* Si(100)-(2×1) surface with every surface dimer terminated by one H per atom, etch step (*Si)2(*SiH)SiH + HF(g) → (*Si)2(*SiH)SiF + H2(g) (HF replacing H), 1.18 nm² surface cell: r2SCAN+rVV10 ΔZPE of activation from the adsorbed state -0.09 eV, ZPE correction to the transition-state energy (vs. separated reactants) -0.04 eV, zero-point energy contribution to the adsorption energy prior to reaction 0.05 eV, ΔE_ZPE for the reaction, from isolated reactants to isolated products -0.12 eV
* fluorinated α-Al2O3(0001) with 15.3×10¹⁴ F/cm², ligand transfer F* + SiCl3(CH3) → Cl* + SiFCl2(CH3), which hands Cl to a top Al atom (originally bonded to 3 O and 3 F), 1.37 nm² surface cell: r2SCAN+rVV10 ΔZPE of activation from the adsorbed state -0.01 eV, ZPE correction to the transition-state energy (vs. separated reactants) 0.00 eV, zero-point energy contribution to the adsorption energy prior to reaction 0.01 eV
* Mo(110), with half a layer of O in threefold hollows (2×1), etch step HF(g) → F (on 2 Mo) + H (on 1 O) (HF splitting its H-F bond, starting over Mo and O), 1.12 nm² surface cell: r2SCAN+rVV10 ΔZPE of activation from the adsorbed state -0.07 eV, ZPE correction to the transition-state energy (vs. separated reactants) -0.02 eV, zero-point energy contribution to the adsorption energy prior to reaction 0.06 eV, ZPVE correction to ΔE_rxn (product relative to separated reactants) 0.09 eV
* β-Si3N4(0001) surface terminated with 6.0 F and 6.0 NH per nm², ligand transfer F* + HCl → Cl* + HF, which hands Cl to a top Si atom (originally bonded to 3 N and 1 F), 1.50 nm² surface cell: r2SCAN+rVV10 ΔZPE of activation from the adsorbed state 0.00 eV, ZPE correction to the transition-state energy (vs. separated reactants) 0.05 eV, zero-point energy contribution to the adsorption energy prior to reaction 0.04 eV, ΔE_ZPE for the reaction, from isolated reactants to isolated products 0.03 eV